Computed values

According to r2SCAN+rVV10, amorphous Zr0.48La0.26Si0.14Ti0.12O1.87 (remark: a learned potential made the glass) has an electronic dielectric constant of 4.28 and an ε_static of 21.4. According to r2SCAN with HSE06's shift, amorphous As12Ge8S80 (remark: a learned potential made the glass; this method failed a lab check: Tauc gap, between like materials) has a calculated Tauc band gap of 2.361 eV. At the r²SCAN level, amorphous Mg64Si36 oxynitride with 17% N (remark: a learned potential made the glass) shows a calculated bandgap energy with band tails included of 3.325 eV. At the r2SCAN+rVV10 level, amorphous Ge22Sb42Se36 (remark: a learned potential made the glass) shows a harmonic lattice specific heat C_V at 500 K of 0.257 kJ/(kg K) and a harmonic lattice specific heat C_V at 600 K of 0.259 kJ/(kg K). According to r2SCAN+rVV10, amorphous Si0.92N0.08 (density 2.439 g/cm³) (remark: a learned potential made the glass; this method failed its lab check; its conductivities tend to be low) has a thermal conductivity (Allen-Feldman, 600 K) of 0.863 W/mK. According to r²SCAN, amorphous B6Co28Fe60Zr6 (remark: a learned potential made the glass; this method failed its lab check) has a vibrational thermal conductivity κ_vib (300 K) of 0.89 W/mK. According to r2SCAN+rVV10, amorphous Si0.5Ge0.22Ti0.22Ba0.06O1.94 (remark: a learned potential made the glass) has a mass density ρ_m of 3.025 g/cm3, a Young modulus of 56.657 GPa, an average cation coordination number of 4.412, an average bond length of 1.836 angstrom and a ΔE_f of -2.771 eV/atom. At the r2SCAN+rVV10 level, amorphous Ga17Ge23Se60 (remark: a learned potential made the glass; its conductivities tend to be high) shows a Cahill-Watson-Pohl minimum thermal conductivity at T = 300 K of 0.35 W/mK, a Cahill-Pohl lower limit to the thermal conductivity at high T of 0.36 W/mK, a longitudinal sound speed c_L of 2.79 km s⁻¹ and a transverse speed of sound of 1.56 km s⁻¹.